First-principles data

Calculations on an O atom (bonded to 1 In, 1 Ga and 2 Zn; 2.91 Å from the defect) at an O vacancy holding one H (charge +1; as H on metal; the missing O was bonded to 1 In, 1 Ga and 2 Zn; nearest metals Zn at 1.8 Å, In at 2.2 Å, Zn at 2.3 Å, Zn at 3.0 Å and Ga at 3.1 Å) in amorphous InGaZnO₄ generated with a cooling rate of 3 K/ps with LAK on r2SCAN geometries (remark: such values missed their lab check; a learned potential made the glass) yield an electric quadrupole coupling constant C_Q of the O-17 nucleus of -1.22 MHz.